Formula	Symmetry	Case	Method	Remark	Result	measured
wurtzite AlAs	P63mc	-	SG4	-	photon energy at which the absorption coefficient reaches 10 μm⁻¹ 2.780 eV; reflectance at 589 nm 33.85 %; refractive index at a wavelength of 589 nm 3.781; extinction coefficient at 589 nm 0.070; refractive index at a wavelength of 193 nm 1.105; extinction coefficient at 193 nm 2.563	AlAs (F-43m): refractive index 3 (at 827 nm, at about 1.5 eV)
GeS₂ (010)	Fdd2	15.0 Å slab	vdW-DF3-opt2	doubtful: it includes the strain energy of another functional's geometry	surface energy σ 0.33 J m⁻²	-